Task: estimate the DFT (r2SCAN) result for monoclinic Sc$_2$Cr$_4$In$_3$C$_3$ [C2/c, No. 15].
Answer: net moment 0.0 μB/atom

Task: estimate the r2SCAN+U result for orthorhombic Mn(HF$_2$)$_2$ [Fddd, No. 70].
Answer: net moment 0.0 μB/atom